We ran r²SCAN+rVV10 on Ti2TeSe3 [Pm] and found that its reflectivity (450 nm) is 32 %, its reflectivity (550 nm) is 31 %, its reflectivity (633 nm) is 42 % and its reflectivity (650 nm) is 44 %.

We ran r2SCAN on orthorhombic Hf2InB2 [Cmmm] and found that its average Hf Bader charge is 1.46 e, its average In Bader charge is -0.70 e and its average B Bader charge is -1.11 e.

When cubic IrPtGe [F-43m] is calculated with r2SCAN, the σ_abs/V for a small spherical nanoparticle in water at λ = 400–700 nm is 21 μm²/μm³ and the σ_abs/V for a small spherical nanoparticle in water at λ = 700–1350 nm is 5.8 μm²/μm³.

When rhombohedral La3Pt8Cu [R3m] is calculated with r2SCAN, the formation energy per atom is -0.96 eV atom⁻¹.